Simulation summary

GGA-PBEsol run on NbMoN2 in P-3m1, -2% biaxial strain in the (0001) plane finished: calculated energy band gap = 0.00 eV